DFT (r2SCAN) run on Sc5Si2S2 (Cmce) (remark: metallic, and in good metals electrons carry most of the heat) finished: Pugh's ratio B/G = 1.73, longitudinal sound velocity = 6.88 km s⁻¹, shear sound velocity = 3.93 km s⁻¹, Debye sound velocity vD = 4.36 km s⁻¹, Debye temperature = 495 K, minimum lattice thermal conductivity = 1.2 W/mK